- Ni-doped Σ3 (112)[1-10] symmetric tilt grain boundary of fcc Rh, sitting substitutionally on Rh positions, solute excess counted as 1.41 solute atoms per nm²: LDA + Landauer transport (remark: the same calculation in r2SCAN missed its lab check on pure metals' clean boundaries; what a magnetic solute adds depends strongly on the functional; the functionals differ on the solute's moment; may not be converged; its magnetic state is unsure) spin-up resistance-area product 0.785 fΩ m², RA_↓ 0.785 fΩ m²
- Mn_Si substitutional defect at the Σ3 (112)/[1-10] symmetric tilt GB in fluorite CoSi2, with 2.89 solute atoms per square nanometre: LDA + Landauer transport (remark: the same calculation in r2SCAN missed its lab check on pure metals' clean boundaries; what a magnetic solute adds depends strongly on the functional; may not be converged) spin-up resistance-area product 4.11 fΩ m², RA_↓ 3.90 fΩ m²